Computed values

Calculations on the Hᵢ–Hf_La complex in hexagonal lanthanum oxide in No. 164 (charge -1, spin 1/2, about Cs symmetry, nucleus: La with 7 O at 2.33 to 2.76 Å, 4.07 Å from the atom with the most spin, mean of 2 alike) with r2SCAN on HSE06 geometries (remark: hardly checked against measurements for such a metal; a lower, rearranged state exists; the cell is far too small for this state; the orbital term is left out, and may be large; the isotropic part lacks core polarization) yield a ¹³⁹La Fermi contact hyperfine coupling of 11.4 MHz and a ¹³⁹La dipolar hyperfine term A_dip (A∥ = A_iso + 2A_dip) of 0.28 MHz.